Simulation summary

Compound	Case	Functional	Remark	Result
Al substituting for W at the coincidence interface of tetragonal WSi$_{2}$(110) with Si-terminated 3C-SiC(111)	one solute per 0.71 nm² of interface, lattice-matched at 4:9 surface cells with a 0.2° twist, mismatch strain of -1.7% and -2.5% taken up by SiC	RPBE	the same calculation in r2SCAN missed its lab check; an idealized interface, with no sites tried inside the SiC; includes a transfer of charge that parted faces wouldn't have	solute-induced change in the work of separation per solute atom in the Rice-Wang model, solute on the SiC side after fracture (negative = embrittling) -1.69 eV
Ge substituting for Al at the (211) twin boundary in θ-CuAl$_{2}$	one impurity atom per 0.74 nm²	PBEsol	not checked against measurements	solute-induced change in the work of separation per solute atom in the Rice-Wang model, lowest-energy site on either fracture surface (negative = embrittling) -0.34 eV
Ta replacing Sc at the Σ3 (112) symmetric tilt boundary about [1-10] in Cu3Au-type Al$_{3}$Sc	one impurity atom per 1.64 nm²	PBEsol	not checked against measurements; the cut leaves faces that lie above the crystal's plain ones	Rice-Wang strengthening energy per solute atom (positive = strengthening, negative = embrittling), solute left at its as-cleaved site 1.07 eV
interstitial fluorine at the (11-21) twin boundary in TaN (WC structure type)	one impurity atom per 0.66 nm²	r2SCAN	not checked against measurements; the host has moments that may be an artifact	solute-induced change in the work of separation per solute atom in the Rice-Wang model, lowest-energy site on either fracture surface (negative = embrittling) -5.25 eV; change in work of separation per unit area (solute at its most stable site on either fracture surface) -1.28 J m-2; energy to transfer the solute from an interstitial site in bulk TaN to its most stable site on either fracture surface -6.36 eV
Cu substituting for Sc at the coincidence interface of Al3Sc(111) with N-terminated WC-type TaN(0001)	one solute atom per 0.87 nm², matched at 1:4 surface cells, rotated by 0°, TaN strained by -1.6% and -1.6%	RPBE	the same calculation in r2SCAN missed its lab check; an idealized interface, with no sites tried inside the TaN; the conductor would break within itself first; the fracture surfaces are metastable	solute-induced change in the work of separation per solute atom in the Rice-Wang model, solute on the Al$_{3}$Sc side after fracture (negative = embrittling) 0.01 eV
B substituting for Si at the metastable form of the coincidence interface of C54 TiSi2(001) with N-terminated TiN(111)	one solute atom per 1.38 nm², matched at 7:19 surface cells, rotated by 4.2°, TiN strained by -3.1% and -3.6%, with a the shortest axis and c the longest	PBEsol	the same calculation in r2SCAN missed its lab check; an idealized interface, with no sites tried inside the TiN; the clean interface may be only metastable; the fracture surfaces are metastable; may depend strongly on the coverage; the conductor would break within itself first	solute-induced change in the work of separation per solute atom in the Rice-Wang model, solute on the TiSi$_{2}$ side after fracture (negative = embrittling) -0.96 eV
Ag-segregated Ru(0001)/TaN(0001) coincidence interface, with TaN in the WC prototype and N-terminated	one solute per 1.01 nm² of interface, lattice-matched at 16:13 surface cells with a 13.9° twist, mismatch strain of 2.2% and 2.2% taken up by TaN	PBEsol	the same calculation in r2SCAN missed its lab check; an idealized interface, with no sites tried inside the TaN; the fracture surfaces are metastable	solute-induced change in the work of separation per solute atom in the Rice-Wang model, solute on the TaN side after fracture (negative = embrittling) -0.20 eV
Be segregant at the N-terminated Cu(111)/TiN(111) coincidence interface	one solute per 0.66 nm² of interface, lattice-matched at 4:3 surface cells with a 30° twist, mismatch strain of -2.4% and -2.4% taken up by TiN	RPBE	the same calculation in r2SCAN missed its lab check; an idealized interface, with no sites tried inside the TiN	ΔW$_{sep}$ per solute atom (Rice-Wang), solute on the Cu fracture surface, negative for embrittlement 1.06 eV
interfacial Br at coincident Cu(111)/Ru(0001)	area per solute 0.72 nm², surface cell ratio 13:12, relative rotation 16.1°, residual Ru strain -2.7% / -2.7%	r2SCAN	this method missed its lab check; an idealized interface, with no sites tried inside the Ru; the conductor would break within itself first	ΔW$_{sep}$ per solute atom (Rice-Wang), solute on the Ru fracture surface, negative for embrittlement -4.06 eV; change in work of separation per unit area (solute on the Ru fracture surface) -0.90 J m-2
Cu on a Si site at the Si-terminated CoSi$_{2}$(111)/bcc Ta(110) coincidence interface	area per solute 1.22 nm², surface cell ratio 5:8, relative rotation 24.7°, residual Ta strain 0.5% / -1.5%	r2SCAN	this method missed its lab check; an idealized interface, with no sites tried inside the Ta; the conductor would break within itself first	solute-induced change in the work of separation per solute atom in the Rice-Wang model, solute on the CoSi$_{2}$ side after fracture (negative = embrittling) 0.27 eV; ΔW$_{sep}$ (solute on the CoSi$_{2}$ fracture surface) 0.04 J m-2
Ti_Co at the Si-terminated CoSi$_{2}$(111)/N-terminated WC-type TaN(0001) coincidence interface	one solute per 0.86 nm² of interface, lattice-matched at 7:12 surface cells with a 10.9° twist, mismatch strain of -2.2% and -2.2% taken up by TaN	PBEsol	the same calculation in r2SCAN missed its lab check; an idealized interface, with no sites tried inside the TaN; a lower structure may exist; the clean interface may be only metastable; the conductor would break within itself first; the fracture surfaces are metastable	solute-induced change in the work of separation per solute atom in the Rice-Wang model, solute on the CoSi$_{2}$ side after fracture (negative = embrittling) 2.49 eV
S impurity at the Sigma 11 (113) symmetric tilt boundary about [1-10] in fcc Au	one impurity atom per 0.71 nm²	r2SCAN	only its sign was checked against measurements	Rice-Wang strengthening energy per solute atom (positive = strengthening, negative = embrittling), solute left at its as-cleaved site -1.44 eV; ΔW$_{sep}$ per unit area, no solute redistribution after cleavage -0.33 J m-2